{"formula": "gas-phase reaction WCl5(NHMe2) → WCl5 + HNMe2", "xc": "PBE0-D3(BJ)", "remark": "this method missed its lab check; spin-orbit coupling is treated only roughly", "bond dissociation enthalpy at 298 K [kJ/mol]": 123.5, "reaction entropy at 298 K and 1 bar [J/(mol K)]": 170}
{"formula": "the gas-phase reaction RhCl(CO)2 → Rh(CO)2 + Cl", "xc": "ωB97M-V//PBE0-D3(BJ)", "remark": "not checked against measurements", "bond dissociation enthalpy at 298 K [kJ/mol]": 359.8, "Gibbs energy of reaction at 298 K and 1 bar [kJ/mol]": 320, "Gibbs energy of reaction at 500 K and 1 bar [kJ/mol]": 291, "Gibbs energy of reaction at 700 K and 1 bar [kJ/mol]": 263}
{"formula": "gas-phase reaction SiMe3(OH) → SiMe3 + OH", "xc": "r2SCAN-D4//PBE0-D3(BJ)", "remark": "not checked against measurements", "bond dissociation enthalpy at 298 K [kJ/mol]": 522.1}
{"formula": "gas-phase reaction HfCl3(SH) → HfCl3 + SH", "xc": "ωB97M(2)//PBE0-D3(BJ)", "remark": "not checked against measurements", "bond dissociation enthalpy at 298 K [kJ/mol]": 389.2}
{"formula": "gas-phase reaction ZrCl2 → ZrCl + Cl", "xc": "r2SCAN-D4//PBE0-D3(BJ)", "remark": "not checked against measurements; a ground state's spin is unsure; spin-orbit coupling is treated only roughly", "bond dissociation enthalpy at 298 K [kJ/mol]": 513.6}
{"formula": "the gas-phase reaction Hf(OH)(OMe)3 → Hf(OMe)3 + OH", "xc": "CCSD(T)//PBE0-D3(BJ)", "remark": "not checked against measurements", "bond dissociation enthalpy at 298 K [kJ/mol]": 540.7}
{"formula": "the gas-phase reaction RhCp(CO)(PMe3) → RhCp(PMe3) + CO", "xc": "r2SCAN-D4//PBE0-D3(BJ)", "remark": "not checked against measurements; a ground state's spin is unsure", "bond dissociation enthalpy at 298 K [kJ/mol]": 276.6}
{"formula": "gas-phase reaction Sc(vinyl)3 → Sc(vinyl)2 + vinyl", "xc": "CCSD(T)//PBE0-D3(BJ)", "remark": "not checked against measurements", "bond dissociation enthalpy at 298 K [kJ/mol]": 364.6}
{"formula": "gas-phase reaction ScF → Sc + F", "xc": "ωB97M-V//PBE0-D3(BJ)", "remark": "not checked against measurements; spin-contaminated; a ground state's spin is unsure", "bond dissociation enthalpy at 298 K [kJ/mol]": 591.3, "Gibbs energy of reaction at 298 K and 1 bar [kJ/mol]": 558, "Gibbs energy of reaction at 500 K and 1 bar [kJ/mol]": 535, "Gibbs energy of reaction at 700 K and 1 bar [kJ/mol]": 512}
{"formula": "gas-phase reaction Ru(EtCp)Me(CO)2 → RuMe(CO)2 + EtCp", "xc": "ωB97M-V//PBE0-D3(BJ)", "remark": "not checked against measurements; unsure, as CCSD(T) disagrees", "bond dissociation enthalpy at 298 K [kJ/mol]": 412.6, "Gibbs energy of reaction at 298 K and 1 bar [kJ/mol]": 344, "Gibbs energy of reaction at 500 K and 1 bar [kJ/mol]": 297, "Gibbs energy of reaction at 700 K and 1 bar [kJ/mol]": 251}
{"formula": "the gas-phase reaction IrCp(CO)(PMe3) → IrCp(PMe3) + CO", "xc": "r2SCAN-D4//PBE0-D3(BJ)", "remark": "not checked against measurements", "bond dissociation enthalpy at 298 K [kJ/mol]": 322.7}
{"formula": "the gas-phase reaction InCl3(PH3) → InCl3 + PH3", "xc": "CCSD(T)//PBE0-D3(BJ)", "bond dissociation enthalpy at 298 K [kJ/mol]": 65.7}
{"formula": "gas-phase reaction GeCl3(dmae) → GeCl3 + dmae", "case": "dmae: 2-dimethylaminoethoxo", "xc": "CCSD(T)//PBE0-D3(BJ)", "remark": "not checked against measurements", "bond dissociation enthalpy at 298 K [kJ/mol]": 390.9}
{"formula": "gas-phase reaction Sb(SMe)3 → Sb(SMe)2 + SMe", "xc": "CCSD(T)//PBE0-D3(BJ)", "remark": "not checked against measurements", "bond dissociation enthalpy at 298 K [kJ/mol]": 236.7}
{"formula": "gas-phase reaction InCl(NH2)2 → InCl(NH2) + NH2", "xc": "r2SCAN-D4//PBE0-D3(BJ)", "remark": "not checked against measurements", "bond dissociation enthalpy at 298 K [kJ/mol]": 269.6}
{"formula": "the gas-phase reaction Mo(NEtMe)6 → Mo(NEtMe)5 + NEtMe", "xc": "PBE0-D3(BJ)", "remark": "not checked against measurements; the functionals disagree widely", "bond dissociation enthalpy at 298 K [kJ/mol]": 118.3, "reaction entropy at 298 K and 1 bar [J/(mol K)]": 256}
{"formula": "gas-phase reaction Y(SiH3)Cl2 → YCl2 + SiH3", "xc": "PBE0-D3(BJ)", "remark": "not checked against measurements", "bond dissociation enthalpy at 298 K [kJ/mol]": 232.0, "reaction entropy at 298 K and 1 bar [J/(mol K)]": 131}
{"formula": "gas-phase reaction Ru(EtCp)Me(CO)2 → Ru(EtCp)(CO)2 + Me", "xc": "ωB97M-V//PBE0-D3(BJ) in PySCF", "remark": "not checked against measurements", "bond dissociation enthalpy at 298 K [kJ/mol]": 236.1}
{"formula": "gas-phase reaction Mo(tBu)F5 → MoF5 + tBu", "xc": "PBE0-D3(BJ)", "bond dissociation enthalpy at 298 K [kJ/mol]": 85.5, "reaction entropy at 298 K and 1 bar [J/(mol K)]": 213}
{"formula": "gas-phase reaction Sn(NHtBu)4 → Sn(NHtBu)3 + NHtBu", "xc": "ωB97M(2)//PBE0-D3(BJ)", "remark": "not checked against measurements", "bond dissociation enthalpy at 298 K [kJ/mol]": 280.9}
{"formula": "the gas-phase reaction TaCl4I → TaCl3I + Cl", "xc": "r2SCAN-D4//PBE0-D3(BJ)", "bond dissociation enthalpy at 298 K [kJ/mol]": 358.8}
{"formula": "gas-phase reaction SiH2 → SiH + H", "xc": "ωB97M-V//PBE0-D3(BJ)", "bond dissociation enthalpy at 298 K [kJ/mol]": 324.1, "Gibbs energy of reaction at 298 K and 1 bar [kJ/mol]": 293, "Gibbs energy of reaction at 500 K and 1 bar [kJ/mol]": 271, "Gibbs energy of reaction at 700 K and 1 bar [kJ/mol]": 248}
{"formula": "the gas-phase reaction BI → B + I", "xc": "ωB97M-V//PBE0-D3(BJ)", "remark": "not checked against measurements", "bond dissociation enthalpy at 298 K [kJ/mol]": 322.2, "Gibbs energy of reaction at 298 K and 1 bar [kJ/mol]": 292, "Gibbs energy of reaction at 500 K and 1 bar [kJ/mol]": 271, "Gibbs energy of reaction at 700 K and 1 bar [kJ/mol]": 250}
{"formula": "the gas-phase reaction Ti(NMe2)4(C2H4) → Ti(NMe2)4 + C2H4", "xc": "PBE0-D3(BJ)", "remark": "not checked against measurements; a ligand is only loosely held", "bond dissociation enthalpy at 298 K [kJ/mol]": 12.1, "reaction entropy at 298 K and 1 bar [J/(mol K)]": 125}